compound; space group; system; theory; magnetic moment [μB/atom]
Li2MnV3O8; R3m, no. 160; at 2 GPa, started as R3; AM05; 0.56
CsRb2Fe3F9; P6_3/mmc, no. 194; -; PBE+U; 0.00